First-principles data

* Si(001) 2×1 surface without co-adsorbates, reaction Cl* + H* → HCl(g) (recombinative desorption) at neighbouring atoms of two dimers in one row (Si-Cl and Sn-H), 2.36 nm² slab cell: transition-state theory on RPBE//r²SCAN+rVV10 (remark: r2SCAN+rVV10 missed its lab check on barriers; a state with two lone dangling bonds may have a lower, spin-polarized form; the saddle may be that of another motion) log10 of the rate constant in s⁻¹ at 400 °C 3.2, log10 of the rate constant in s⁻¹ at 600 °C 5.7, log10 of the rate constant in s⁻¹ at 800 °C 7.3, log10 of the rate constant in s⁻¹ at 1000 °C 8.3
* NiSi in Pmmn, with the a axis shorter than b: PBEsol (remark: not checked against measurements) ballistic conductance per unit area across the (001) plane 0.619 ×10¹⁵ S/m², ballistic conductance per unit area across the (100) plane 0.534 ×10¹⁵ S/m², ballistic conductance per unit area across the (010) plane 0.507 ×10¹⁵ S/m², ballistic conductance per unit area across the (110) plane 0.523 ×10¹⁵ S/m², ballistic conductance per unit area across the (101) plane 0.596 ×10¹⁵ S/m², ballistic conductance per unit area across the (011) plane 0.573 ×10¹⁵ S/m²
* substitutional P at the Cu site 3.5 Å below the Al-terminated θ-CuAl2(001) surface: rev-vdW-DF2 (remark: this method missed its lab check on pure metals) P-on-Cu defect formation energy E_f (chemical potentials: gas-phase PH3 − 3/2 H2 for P, elemental solid for Cu) 0.78 eV
* pseudomorphic Rh on Cu(111), 3 monolayers: r²SCAN+rVV10 work function (WF) 5.35 eV, shortest adlayer–Cu(substrate) interatomic distance, first adlayer 2.64 Å, Bader charge per atom in the first layer -0.08 e, absolute value of the Hirshfeld-projected spin moment per atom, top layer 0.39 μB, εd − EF (top layer) -2.25 eV
* gaseous RhCl(CO)2, name: dicarbonylchlororhodium: ωB97M-V without VV10//ωB97X-D3(BJ) dipole moment 3.25 D
* Ir self-diffusion along the Σ5 (001) twist grain boundary in fcc Ir: PBEsol (remark: the same calculation in r2SCAN missed its lab check) sum of migration energy along [310] and any defect formation energy 2.40 eV, sum of migration energy along [-130] and any defect formation energy 2.40 eV
* individual N atom on the (111) surface of Ag: transition-state theory on PBEsol with r²SCAN+rVV10's prefactor (remark: the same calculation in r2SCAN+rVV10 missed its lab check on barriers) jump rate per path along the easiest diffusion direction at 25 °C 1.6e+07 s⁻¹, jump rate per path along the easiest diffusion direction at 100 °C 2.3e+08 s⁻¹, jump rate per path along the easiest diffusion direction at 250 °C 4.8e+09 s⁻¹, jump rate per path along the easiest diffusion direction at 400 °C 2.6e+10 s⁻¹
* the reaction Mo(NH3)F2* → Mo(NH2)F2* + H* on Mo/N-terminated β-Mo2N(001): harmonic transition-state theory on rev-vdW-DF2 (remark: this method missed its lab check on barriers) log10(kf/s⁻¹) at 200 °C 3.9, log10(kf/s⁻¹) at 300 °C 5.4, log10(kf/s⁻¹) at 400 °C 6.4, log10 of the reverse reaction rate per site in s⁻¹ at unit coverages and 300 °C -0.5
* W2N in I41/amd, randomly placed W vacancies, 12.0 per 100 lattice sites, or 18% of the W sites: r²SCAN on PBEsol geometries DOS at EF 0.39 states/(eV atom)
* wurtzite AlN alloyed with B at 16.7% of cation sites, with B filling contiguous (0001) planes in turn, no external stress, supercell composition Al40B8N48, one polar domain: PBEsol (remark: not checked against measurements) elastic stiffness constant C11 345 GPa, elastic stiffness constant C12 120 GPa, elastic stiffness constant C13 110 GPa, elastic stiffness constant C33 369 GPa, elastic stiffness constant C44 108 GPa
* amorphous SiO2 with 4.1 OH per nm², reaction MeSH → SMe* + H* (by S-H scission, opening one of the surface's Si-O bonds; MeSH = methanethiol), 1.45 nm² cell, gas at 10 Pa: transition-state theory on r²SCAN+rVV10 (remark: this method missed its lab check on sticking probabilities; a lower path may exist; one patch of a glass that a learned potential made; the slab has a lower form; with estimated vibrations) log10 of the attempt frequency for reaction from the adsorbed state in s⁻¹ at 250 °C 11.9, log10 of the rate constant from the adsorbed state in s⁻¹ at 250 °C -4.2
* breakup of the free negative ion IrI3⁻ into IrI2⁻ and I fragments: ωB97M-V//ωB97X-D3(BJ) (remark: not checked against measurements; includes a large, rough spin-orbit shift; a ground state's spin is unsure) dissociation energy D_0 1.63 eV
* c-[CCHCH(O)CHCH]* + O* → c-[CCCH(O)CHCH]* + OH* on Mo(321): r²SCAN+rVV10//rev-vdW-DF2 (remark: not checked against measurements) reaction energy relative to isolated adsorbed species, without coadsorbate interactions -0.07 eV
* gaseous Al(allyl)3, name: tris(allyl)aluminium: binary-encounter-Bethe (BEB) theory on Hartree-Fock orbitals with an ωB97M-V threshold (remark: not checked against measurements) total electron-impact ionization cross section at the peak 25.2 Å², electron energy E_max at peak ionization cross section 70 eV
* amorphous Al2O3 with 7.2 OH per nm², Si atom (bonded to N and 3 C) of intact adsorbed SiMe3(NMe2), coverage 0.90 per nm²: PBEsol ΔSCF on r²SCAN+rVV10 geometries (remark: not checked against measurements; one small patch, and a learned potential made the glass; the surface is metastable, as it has a lower form) Si 2p3/2 core-level shift relative to Si bonded to N and 3 C in gas-phase SiMe3(NMe2) 0.39 eV
* clean W(110) surface, reaction HfCl4 → HfCl3* + Cl* at a full inhibitor layer of butyltrihydroxysilane (bound by Si(nBu)(OH)3 → SiC4H11O3* + ½ H2; 5.4 per nm²), 1.48 nm² periodic slab, gas held at 10 Pa: transition-state theory on optB88-vdW//r²SCAN+rVV10 (remark: not checked against measurements; from a constrained structure, not a true saddle; the inhibitors move aside, over an unknown barrier; the top may be a constrained point on the way into the layer; with estimated vibrations) log10 of the rate constant from the adsorbed state in s⁻¹ at 250 °C -22.0